DFT results

Compound, Symmetry, Case, Method, Remark, Result, experiment
KAlO2, Pna21, -, r²SCAN, -, formation energy -2.8 eV per atom, KAlO2 (Pbca): formation enthalpy = -1141 kJ/mol (298 K)
Y2LuGaN, #123, -, r²SCAN, -, volume 21 Å³/atom, -
Ti3S3Se2Te, #146, -, rVV10, -, incompressibility 36 GPa, -
HfZrCr2Mo2, Imm2, -, PBEsol, -, "DOS within ~0.4 eV of EF 0.721 states/eV per atom; Hill shear modulus 64.55 GPa; VRH Young's modulus 175.0 GPa; highest Γ-point phonon frequency of the simulation cell 351.2 cm^-1; E_mix (ref. HfZrCr4 and HfZrMo4, both F-43m) 20.54 meV per atom; Poisson's ratio (Hill) 0.355", -
Pb3Si2C3, #42, -, LDA, -, volume 18 Å³/atom, -
Ir2Au, #139, -, PET-OMAD-S (machine-learned potential), -, incompressibility 259 GPa, -
MgGeP2O8, #12, under uniaxial strain of +2% in the [001] direction, B3PW91, -, theoretical bandgap energy 5.8 eV, -
YScCu2Ga2, #164, under an applied pressure of 9 GPa, r²SCAN, -, min. optical phonon freq. at Γ (imag. as negative) 97.94 cm^-1, -
TaPdGe, P63mc, -, HSE06, -, DOS within ~0.2 eV of EF 0.306 states/eV per atom, -
HfRuSn, #216, -, vdW-DF3-opt1, -, formation energy -0.3 eV per atom, -
In4AlPAs4, Imm2, at 1.5 GPa, HSE06, -, volume 26 Å³/atom, -
Na2GeTeO6, #148, -, CAM-B3LYP+SOC, -, incompressibility 187 GPa, -
A15 Nb3Pt, #223, -, PBEsol, -, Poisson's ratio (Hill) 0.323; polycrystalline longitudinal sound velocity 5.438 km s⁻¹; polycrystalline transverse sound velocity 2.779 km s⁻¹; Debye temperature from elastic wave velocities 361.6 K, -
CuHg2InSe4, #82, -, BEEF-vdW, -, min. optical phonon freq. at Γ (imag. as negative) 26.36 cm^-1, -
ordered RbVBr2.5Cl0.5, #38, -, HSE06, not the ground state; doubtful: it includes the strain energy of another functional's geometry, "E_mix (ref. RbVBr3 and RbVCl3, both P63/mmc) -12.42 meV per atom", -
Ru3Ni, Pmm2, -, PBEsol, without LO-TO splitting, maximum zone-center phonon frequency (no LO-TO splitting) 264 cm^-1, -